First-principles data

We ran hybrid DFT (HSE06) on the nitrogen-on-oxygen substitutional defect in InGaZnO<sub>4</sub> (amorphous) (at an O site originally bonded to In at 2.06 Å, Zn at 2.16 Å, In at 2.21 Å, In at 2.24 Å, Fermi level at the conduction band minimum, against ½N2 and ½O2) (remark: a learned potential made the glass; not checked against measurements, and a related check on crystals missed; a single hole may be bound too weakly; one site in one model) and found that its formation energy (charge 0) is 4.81 eV.
We ran RPBE//rev-vdW-DF2 on Mo(CO)5/Mo3Si(110) (Si-terminated) (remark: the same calculation in rev-vdW-DF2 missed its lab check; a bond is so stretched that an adsorbate may be little more than its pieces) and found that its formation energy (against Mo(s), CH4(g), H2O(g) and H2(g)) is 9.62 eV.